Relaxed structures from a DFT study of Sb on Sn's site next to a vacancy of O in SnO2 (P42/mnm)

They can include metastable forms and reference structures, such as a clean host or a free molecule. Learned potentials proposed many of the starting structures, and made any amorphous part.

A periodic cell (O79SbSn39, charge +3), relaxed in HSE06:
119
Lattice="9.5091 -4.7546 -6.3757 -4.7546 -9.5091 6.3757 -9.5091 4.7546 -6.3757" pbc="T T T"
O 0.854 -0.84 -11.158
O -3.205 1.436 -9.695
O 1.445 -3.263 -9.563
O -1.437 -1.388 -9.595
Sn 0.147 -0.14 -9.415
O -0.904 -3.81 -7.97
O 3.903 -3.837 -7.952
Sn -2.355 -2.365 -7.969
O -3.792 -0.9 -7.997
O -5.606 0.917 -7.988
O -3.881 -5.681 -7.95
Sn 2.434 -2.434 -7.947
O 0.989 -0.97 -7.858
O -1.486 -6.207 -6.38
O 3.285 -6.241 -6.375
Sn 0.003 -4.76 -6.375
Sn 4.737 -4.818 -6.358
Sn -4.72 -4.711 -6.359
O -3.286 -3.269 -6.375
O 1.5 -3.341 -6.366
O -6.202 -1.465 -6.383
O -1.441 -1.434 -6.382
Sn -4.725 -0.029 -6.377
O -3.282 1.446 -6.394
O -8.064 1.491 -6.377
O -3.387 -8.045 -6.345
O 6.304 -3.318 -6.245
O -0.939 -8.607 -4.782
O 3.82 -8.588 -4.782
Sn 2.343 -7.158 -4.782
Sn 7.139 -7.158 -4.782
Sn -2.364 -7.133 -4.782
Sb -7.342 -6.924 -4.782
O -3.822 -5.662 -4.782
O 0.893 -5.709 -4.782
O 5.687 -5.709 -4.782
O -5.711 -3.854 -4.782
O -0.905 -3.828 -4.782
O 3.881 -3.829 -4.782
Sn -7.143 -2.359 -4.782
Sn -2.341 -2.366 -4.782
Sn 2.381 -2.384 -4.782
O -8.583 -0.9 -4.782
O -3.806 -0.925 -4.782
O 0.933 -0.919 -4.782
O -5.647 0.906 -4.782
Sn -7.096 2.336 -4.782
O -6.203 -6.292 -3.317
O -1.486 -10.957 -3.188
Sn 0.002 -9.528 -3.192
Sn 4.739 -9.49 -3.182
O 1.445 -8.08 -3.177
O -3.387 -8.046 -3.219
O 6.223 -8.042 -3.173
O -1.486 -6.207 -3.184
O 3.285 -6.241 -3.189
Sn 0.003 -4.76 -3.189
Sn 4.736 -4.818 -3.206
Sn -4.72 -4.711 -3.206
O -8.087 -3.293 -3.197
O -3.286 -3.269 -3.19
O 1.5 -3.341 -3.198
O -6.201 -1.465 -3.182
O -10.978 -1.444 -3.179
O -1.441 -1.434 -3.183
Sn -9.51 0 -3.185
Sn -4.725 -0.029 -3.187
O -3.282 1.446 -3.17
Sn -9.601 -4.67 -3.147
O 0.988 -0.97 -1.707
Sn 2.39 -11.899 -1.595
O -5.653 -8.605 -1.623
O -0.978 -8.583 -1.644
O 3.802 -8.619 -1.564
Sn -7.119 -7.144 -1.594
Sn -2.412 -7.103 -1.599
Sn 2.358 -7.143 -1.587
O -8.592 -5.693 -1.639
O -3.881 -5.681 -1.614
O 0.919 -5.675 -1.592
O -5.707 -3.864 -1.624
O -0.904 -3.81 -1.595
Sn -7.151 -2.388 -1.601
Sn -2.354 -2.364 -1.595
Sn 2.434 -2.434 -1.618
Sn -11.921 -2.348 -1.59
O -8.59 -0.92 -1.596
O -3.792 -0.9 -1.567
O 0.917 -10.447 -1.549
O -10.487 -3.828 -1.544
Sn 0.147 -0.14 -0.15
O -1.421 -10.979 0.012
Sn -4.754 -9.49 0.037
Sn -0.092 -9.425 -0.041
O -3.312 -8.034 -0.005
O 1.423 -8.048 0.008
O -10.995 -6.203 0
O -6.213 -6.214 -0.019
O -1.469 -6.199 -0.01
Sn -9.507 -4.774 0.003
Sn -0.001 -4.754 -0.004
Sn -4.77 -4.735 -0.007
O -8.064 -3.325 -0.012
O -3.286 -3.287 -0.015
O -1.437 -1.387 0.031
O 3.307 -11.047 0.128
O 0.853 -10.346 1.594
O -5.682 -8.565 1.593
O -0.965 -8.565 1.594
Sn -7.137 -7.126 1.593
Sn -2.403 -7.089 1.593
O -8.601 -5.7 1.594
O -3.85 -5.647 1.594
O -0.91 -3.82 1.593
O -1.421 -10.979 3.175
Sn -4.754 -9.49 3.15
O -3.312 -8.034 3.192
O -6.213 -6.214 3.206
O -5.653 -8.604 4.81

A periodic cell (O79SbSn39, charge +1), relaxed in HSE06:
119
Lattice="9.5091 -4.7546 -6.3757 -4.7546 -9.5091 6.3757 -9.5091 4.7546 -6.3757" pbc="T T T"
O 1.413 -3.224 -9.624
O -1.405 -1.457 -9.6
O -3.304 1.46 -9.544
O -3.827 -5.664 -7.968
O -0.901 -3.827 -7.983
O 3.821 -3.818 -8.001
Sn -2.354 -2.389 -7.976
Sn 2.358 -2.351 -7.991
O -3.796 -0.928 -7.994
O 0.888 -0.887 -7.998
O -5.66 0.91 -7.944
O -3.289 -8.03 -6.383
O -1.44 -6.193 -6.386
O 3.296 -6.201 -6.378
Sn 0.02 -4.752 -6.384
Sn -4.751 -4.748 -6.373
Sn 4.739 -4.739 -6.379
O -3.286 -3.3 -6.38
O 1.451 -3.277 -6.395
O 6.196 -3.29 -6.364
O -6.191 -1.465 -6.374
O -1.444 -1.461 -6.378
Sn -4.698 -0.055 -6.386
O -8.072 1.492 -6.355
O -3.309 1.456 -6.352
Sn 0.003 -0.009 -6.34
Sb -9.38 4.628 -6.292
O -5.698 -8.57 -4.769
O -0.92 -8.571 -4.779
O 3.834 -8.589 -4.772
Sn -7.157 -7.107 -4.768
Sn -2.364 -7.103 -4.794
Sn 2.388 -7.127 -4.78
Sn 7.106 -7.141 -4.796
O -3.835 -5.676 -4.777
O 0.929 -5.677 -4.785
O 5.672 -5.67 -4.785
O -5.678 -3.838 -4.779
O -0.905 -3.84 -4.781
O 3.83 -3.823 -4.784
Sn -7.128 -2.383 -4.783
Sn -2.355 -2.397 -4.78
Sn 2.378 -2.371 -4.789
O -8.565 -0.901 -4.788
O -3.802 -0.947 -4.775
O 0.922 -0.925 -4.762
O -5.608 0.867 -4.778
Sn -7.008 2.257 -4.802
O -1.525 -10.917 -3.246
Sn 0.008 -9.498 -3.188
Sn 4.755 -9.51 -3.183
O -3.304 -8.097 -3.222
O 6.224 -8.05 -3.189
O 1.46 -8.048 -3.188
O -6.221 -6.211 -3.166
O -1.461 -6.217 -3.183
O 3.304 -6.203 -3.184
Sn -4.761 -4.757 -3.183
Sn 0.013 -4.763 -3.188
Sn -9.527 -4.734 -3.189
Sn 4.753 -4.75 -3.193
O -8.06 -3.292 -3.187
O -3.295 -3.311 -3.188
O 1.474 -3.314 -3.193
O -10.961 -1.458 -3.2
O -6.197 -1.463 -3.192
O -1.458 -1.454 -3.177
Sn -9.516 0 -3.205
Sn -4.713 -0.043 -3.167
Sn -0.005 0.002 -3.16
O -3.255 1.416 -3.153
Sn -4.878 -9.386 -3.108
Sn 2.403 -11.91 -1.559
O 0.911 -10.452 -1.604
O -0.932 -8.596 -1.603
O 3.836 -8.585 -1.594
Sn -7.176 -7.095 -1.567
Sn -2.384 -7.144 -1.597
Sn 2.384 -7.132 -1.592
O -8.624 -5.665 -1.582
O -3.848 -5.702 -1.596
O 0.935 -5.668 -1.586
O -10.442 -3.827 -1.588
O -5.679 -3.837 -1.59
O -0.91 -3.837 -1.597
Sn -11.883 -2.358 -1.602
Sn -7.127 -2.374 -1.597
Sn -2.382 -2.398 -1.597
Sn 2.4 -2.398 -1.609
O -8.566 -0.897 -1.616
O -3.834 -0.935 -1.568
O 0.949 -0.947 -1.623
O -5.721 -8.548 -1.517
O -1.473 -10.951 -0.02
O 3.293 -10.953 0.013
Sn 0 -9.51 -0.008
O -3.308 -8.061 -0.003
O 1.452 -8.05 -0.002
O -11.005 -6.182 0.023
O -6.237 -6.195 0.025
O -1.462 -6.222 -0.005
Sn -4.764 -4.766 0.003
Sn -0.014 -4.767 -0.002
Sn -9.511 -4.728 0.01
O -8.05 -3.291 0.001
O -3.307 -3.321 -0.007
O -1.469 -1.472 -0.01
O 0.907 -10.419 1.598
O -5.675 -8.591 1.622
O -0.934 -8.588 1.585
Sn -7.132 -7.138 1.619
Sn -2.39 -7.137 1.591
O -8.608 -5.694 1.604
O -3.84 -5.681 1.598
O -0.932 -3.835 1.582
O -1.444 -10.972 3.185
O -3.31 -8.049 3.195
O -6.189 -6.246 3.22
O -5.602 -8.662 4.935

A periodic cell (O79SbSn39, charge +3), relaxed in DD-r2SCAN (24.3% exact exchange):
119
Lattice="9.4416 -4.7208 -6.343 -4.7208 -9.4416 6.343 -9.4416 4.7208 -6.343" pbc="T T T"
O 0.854 -0.839 -11.1
O -3.181 1.424 -9.646
O 1.434 -3.241 -9.513
O -1.426 -1.375 -9.547
Sn 0.146 -0.138 -9.367
O -3.762 -0.893 -7.955
O -3.852 -5.643 -7.908
O -0.898 -3.779 -7.929
O 3.876 -3.806 -7.911
Sn 2.417 -2.415 -7.905
Sn -2.338 -2.347 -7.927
O -5.566 0.915 -7.947
O 0.983 -0.964 -7.817
O -3.259 1.435 -6.36
O -3.364 -7.989 -6.31
O -1.472 -6.159 -6.348
O 3.265 -6.193 -6.342
Sn 4.707 -4.78 -6.325
Sn -4.688 -4.681 -6.326
Sn 0.003 -4.725 -6.342
O 1.488 -3.319 -6.333
O -3.266 -3.248 -6.342
O -6.154 -1.452 -6.349
O -1.43 -1.421 -6.348
Sn -4.692 -0.027 -6.343
O -8.008 1.48 -6.345
O 6.26 -3.297 -6.211
O -0.933 -8.543 -4.757
O 3.791 -8.524 -4.757
Sn -2.345 -7.079 -4.757
Sn 2.328 -7.105 -4.757
Sn 7.086 -7.107 -4.757
Sb -7.285 -6.878 -4.757
O 0.889 -5.67 -4.757
O 5.648 -5.67 -4.757
O -3.791 -5.623 -4.757
O -5.674 -3.827 -4.757
O -0.9 -3.798 -4.757
O 3.854 -3.796 -4.757
Sn 2.365 -2.367 -4.757
Sn -7.09 -2.341 -4.757
Sn -2.325 -2.349 -4.757
O -8.519 -0.895 -4.757
O -3.777 -0.919 -4.757
O 0.929 -0.914 -4.757
O -5.61 0.904 -4.757
Sn -7.049 2.326 -4.757
O -6.155 -6.247 -3.301
O -1.473 -10.876 -3.17
Sn 0.003 -9.46 -3.174
Sn 4.706 -9.422 -3.165
O -3.364 -7.989 -3.204
O 1.434 -8.023 -3.16
O 6.176 -7.986 -3.155
O -1.472 -6.159 -3.166
O 3.265 -6.193 -3.172
Sn 4.707 -4.78 -3.189
Sn -4.688 -4.681 -3.188
Sn 0.003 -4.725 -3.172
O -8.03 -3.27 -3.18
O 1.488 -3.319 -3.181
O -3.266 -3.248 -3.172
O -6.154 -1.452 -3.165
O -10.898 -1.431 -3.162
O -1.43 -1.421 -3.166
Sn -9.441 0.002 -3.168
Sn -4.692 -0.027 -3.171
O -3.259 1.435 -3.154
Sn -9.532 -4.636 -3.132
O 0.983 -0.964 -1.697
Sn 2.375 -11.814 -1.587
O 3.772 -8.557 -1.555
O -5.614 -8.541 -1.614
O -0.972 -8.52 -1.636
Sn -7.067 -7.094 -1.584
Sn -2.394 -7.052 -1.59
Sn 2.343 -7.091 -1.579
O -8.527 -5.654 -1.632
O -3.852 -5.643 -1.606
O 0.915 -5.635 -1.583
O -5.67 -3.837 -1.616
O -0.898 -3.779 -1.585
Sn -7.099 -2.37 -1.592
Sn 2.417 -2.415 -1.609
Sn -11.835 -2.331 -1.581
Sn -2.338 -2.347 -1.587
O -8.526 -0.914 -1.588
O -3.762 -0.893 -1.559
O 0.915 -10.375 -1.539
O -10.413 -3.799 -1.536
Sn 0.146 -0.138 -0.147
O -1.409 -10.898 0.013
Sn -4.719 -9.422 0.037
Sn -0.09 -9.357 -0.039
O -3.289 -7.978 -0.005
O 1.411 -7.991 0.009
O -10.915 -6.155 -0.001
O -6.166 -6.167 -0.018
O -1.456 -6.152 -0.009
Sn -9.438 -4.74 0.003
Sn -4.736 -4.701 -0.006
Sn 0 -4.719 -0.003
O -8.008 -3.302 -0.011
O -3.265 -3.266 -0.016
O -1.426 -1.375 0.033
O 3.287 -10.968 0.13
O 0.85 -10.274 1.586
O -5.642 -8.501 1.586
O -0.96 -8.501 1.586
Sn -7.085 -7.074 1.586
Sn -2.385 -7.038 1.586
O -8.538 -5.661 1.586
O -3.821 -5.608 1.586
O -0.905 -3.79 1.586
Sn -4.719 -9.422 3.135
O -1.409 -10.898 3.159
O -3.289 -7.978 3.177
O -6.166 -6.167 3.189
O -5.614 -8.541 4.786

A periodic cell (O79SbSn39, charge +1), relaxed in DD-r2SCAN (24.3% exact exchange):
119
Lattice="9.4416 -4.7208 -6.343 -4.7208 -9.4416 6.343 -9.4416 4.7208 -6.343" pbc="T T T"
O 1.397 -3.201 -9.573
O -1.398 -1.443 -9.55
O -3.28 1.447 -9.498
O 3.789 -3.786 -7.96
O -3.772 -0.92 -7.952
O 0.884 -0.883 -7.956
O -3.8 -5.624 -7.926
O -0.901 -3.797 -7.942
Sn -2.342 -2.37 -7.934
Sn 2.339 -2.333 -7.949
O -5.623 0.908 -7.906
O -1.432 -6.149 -6.354
Sn 0.016 -4.717 -6.351
O 1.435 -3.254 -6.362
Sn -4.673 -0.047 -6.352
O -3.276 -7.976 -6.35
O 3.272 -6.153 -6.346
Sn -4.72 -4.713 -6.341
Sn 4.703 -4.703 -6.346
O -3.268 -3.276 -6.347
O 6.147 -3.267 -6.331
O -6.149 -1.45 -6.342
O -1.435 -1.447 -6.346
Sn 0.001 -0.006 -6.307
O -3.287 1.445 -6.322
O -8.015 1.474 -6.327
Sb -9.307 4.588 -6.244
O -5.657 -8.51 -4.752
O -0.918 -8.509 -4.756
Sn -2.349 -7.053 -4.769
Sn 2.368 -7.075 -4.756
Sn 7.054 -7.088 -4.771
O -3.807 -5.636 -4.753
O 0.921 -5.637 -4.761
O 5.632 -5.63 -4.762
O -5.641 -3.807 -4.754
O -0.905 -3.809 -4.758
O 3.798 -3.792 -4.759
Sn -7.081 -2.364 -4.759
Sn -2.343 -2.376 -4.755
Sn 2.358 -2.351 -4.765
O -8.507 -0.896 -4.764
O -3.778 -0.937 -4.751
O -5.579 0.873 -4.753
Sn -6.976 2.258 -4.78
O 3.803 -8.525 -4.749
Sn -7.105 -7.057 -4.747
O 0.914 -0.917 -4.734
O -1.515 -10.836 -3.228
Sn 0.006 -9.431 -3.171
Sn 4.72 -9.442 -3.167
O -3.283 -8.038 -3.205
O 1.445 -7.992 -3.172
O 6.175 -7.993 -3.173
O -6.173 -6.167 -3.153
O -1.45 -6.17 -3.167
O 3.279 -6.156 -3.168
Sn -9.461 -4.7 -3.173
Sn -4.728 -4.721 -3.168
Sn 0.008 -4.727 -3.172
Sn 4.718 -4.715 -3.177
O -8.007 -3.269 -3.171
O -3.275 -3.286 -3.172
O 1.457 -3.289 -3.176
O -10.884 -1.444 -3.183
O -6.155 -1.448 -3.176
O -1.448 -1.438 -3.161
Sn -9.451 0.002 -3.188
Sn -4.686 -0.036 -3.154
Sn -4.836 -9.328 -3.099
Sn -0.009 0.005 -3.138
O -3.234 1.405 -3.137
Sn 2.389 -11.829 -1.551
O 0.906 -10.381 -1.596
O -0.928 -8.533 -1.595
O 3.805 -8.521 -1.587
Sn -2.368 -7.092 -1.589
Sn 2.365 -7.08 -1.585
Sn -7.123 -7.047 -1.561
O -3.819 -5.661 -1.589
O -8.559 -5.626 -1.576
O 0.927 -5.629 -1.58
O -10.373 -3.798 -1.58
O -5.643 -3.806 -1.583
O -0.908 -3.804 -1.589
Sn -7.079 -2.355 -1.589
Sn -2.367 -2.375 -1.589
Sn 2.381 -2.38 -1.601
Sn -11.803 -2.343 -1.594
O -8.506 -0.89 -1.607
O -3.809 -0.926 -1.563
O 0.94 -0.939 -1.605
O -5.68 -8.488 -1.516
O -1.463 -10.87 -0.019
O 3.269 -10.871 0.013
Sn 0 -9.443 -0.009
O -3.288 -8.004 -0.004
O 1.438 -7.994 -0.003
O -1.451 -6.174 -0.005
O -10.92 -6.14 0.019
O -6.19 -6.15 0.023
Sn -9.444 -4.696 0.009
Sn -4.731 -4.73 0.002
Sn -0.015 -4.731 -0.003
O -7.997 -3.268 0
O -3.285 -3.294 -0.008
O -1.457 -1.45 -0.009
O 0.902 -10.346 1.59
O -5.639 -8.527 1.614
O -0.93 -8.524 1.577
Sn -7.083 -7.086 1.609
Sn -2.374 -7.085 1.583
O -8.545 -5.654 1.595
O -3.811 -5.64 1.588
O -0.929 -3.802 1.573
O -1.435 -10.889 3.169
O -3.291 -7.992 3.179
O -6.143 -6.2 3.203
O -5.564 -8.599 4.919

A periodic cell (O79SbSn39, charge +3), relaxed in r2SCAN:
119
Lattice="9.5192 -4.7596 -6.4013 -4.7596 -9.5192 6.4013 -9.5192 4.7596 -6.4013" pbc="T T T"
O 0.862 -0.846 -11.202
O -3.208 1.431 -9.729
O 1.445 -3.266 -9.6
O -1.441 -1.387 -9.635
Sn 0.143 -0.135 -9.457
O -3.884 -5.689 -7.982
O -0.905 -3.811 -8.002
O 3.908 -3.836 -7.984
Sn -2.357 -2.365 -8
Sn 2.434 -2.433 -7.978
O -3.794 -0.899 -8.028
O -5.611 0.923 -8.019
O 0.988 -0.969 -7.892
O -3.39 -8.05 -6.368
O -1.484 -6.211 -6.407
O 3.289 -6.246 -6.401
Sn 0.004 -4.764 -6.401
Sn 4.743 -4.821 -6.384
Sn -4.724 -4.717 -6.384
O -3.291 -3.271 -6.4
O 1.501 -3.345 -6.391
O -6.206 -1.465 -6.408
O -1.441 -1.434 -6.406
Sn -4.731 -0.027 -6.402
O -3.286 1.447 -6.417
O -8.074 1.493 -6.403
O 6.311 -3.329 -6.274
O -0.939 -8.614 -4.801
O 3.824 -8.595 -4.801
Sn 2.347 -7.164 -4.801
Sn 7.144 -7.166 -4.801
Sn -2.363 -7.137 -4.801
Sb -7.339 -6.94 -4.801
O -3.82 -5.665 -4.801
O 0.895 -5.715 -4.801
O 5.69 -5.718 -4.801
O -5.718 -3.858 -4.801
O -0.907 -3.83 -4.801
O 3.885 -3.829 -4.801
Sn -7.148 -2.361 -4.801
Sn -2.344 -2.368 -4.801
Sn 2.385 -2.387 -4.801
O -8.59 -0.901 -4.801
O -3.81 -0.926 -4.801
O 0.936 -0.921 -4.801
O -5.655 0.91 -4.801
Sn -7.107 2.344 -4.801
O -6.201 -6.298 -3.326
O -1.487 -10.965 -3.2
Sn 0.003 -9.538 -3.204
Sn 4.745 -9.5 -3.194
O -3.39 -8.05 -3.233
O 1.447 -8.088 -3.189
O 6.229 -8.051 -3.184
O -1.485 -6.211 -3.195
O 3.289 -6.246 -3.201
Sn 0.004 -4.764 -3.201
Sn 4.743 -4.821 -3.218
Sn -9.608 -4.677 -3.161
Sn -4.724 -4.717 -3.218
O -8.094 -3.297 -3.21
O -3.291 -3.271 -3.201
O 1.501 -3.345 -3.21
O -6.206 -1.465 -3.193
O -10.987 -1.444 -3.191
O -1.442 -1.434 -3.196
Sn -9.519 0.002 -3.197
Sn -4.731 -0.027 -3.2
O -3.286 1.447 -3.184
O -0.978 -8.591 -1.65
O 0.988 -0.969 -1.71
Sn 2.393 -11.911 -1.603
O 0.92 -10.459 -1.555
O -5.66 -8.611 -1.626
O 3.803 -8.629 -1.57
Sn -7.126 -7.151 -1.597
Sn -2.413 -7.111 -1.604
Sn 2.361 -7.15 -1.593
O -8.599 -5.7 -1.645
O -3.884 -5.689 -1.62
O 0.922 -5.68 -1.598
O -5.716 -3.869 -1.631
O -10.497 -3.832 -1.55
O -0.905 -3.811 -1.6
Sn -11.932 -2.351 -1.596
Sn -7.158 -2.39 -1.607
Sn -2.357 -2.365 -1.602
Sn 2.434 -2.433 -1.623
O -8.597 -0.921 -1.602
O -3.794 -0.899 -1.574
Sn 0.143 -0.134 -0.144
O -1.421 -10.989 0.013
Sn -4.757 -9.5 0.037
Sn -0.089 -9.436 -0.039
O 1.425 -8.057 0.009
O -3.314 -8.044 -0.004
O -11.006 -6.206 0
O -6.217 -6.219 -0.016
O -1.468 -6.204 -0.009
Sn -9.516 -4.779 0.004
Sn 0 -4.758 -0.003
Sn -4.774 -4.74 -0.006
O -8.073 -3.329 -0.011
O -3.291 -3.292 -0.016
O -1.442 -1.387 0.033
O 3.318 -11.057 0.125
O 0.859 -10.36 1.601
O -5.687 -8.572 1.6
O -0.965 -8.574 1.6
Sn -7.143 -7.133 1.601
Sn -2.403 -7.096 1.601
O -8.608 -5.707 1.601
O -3.851 -5.653 1.601
O -0.912 -3.823 1.6
O -1.421 -10.989 3.188
Sn -4.757 -9.5 3.164
O -3.314 -8.044 3.205
O -6.217 -6.218 3.217
O -5.66 -8.611 4.827
